DFT results

We ran GGA-PBEsol on lanthanum scandate (LaScO3) (P3m1) (on the lattice of LaLuO3) (remark: doubtful) and found that its hole mass (harmonic mean over directions) is 7.638 m_e.
We ran revPBE on rock-salt cesium chloride (Fm-3m) (remark: doubtful) and found that its hole mass (harmonic mean over directions) is 2.209 m_e.